Calculated properties

Within r2SCAN+rVV10, Zn4TeSe3 (I-42m) is found to have a formation energy from the elements of -0.74 eV per atom. PdPtB (#43) was studied in r²SCAN, where its formation energy from the elements equals -0.29 eV per atom.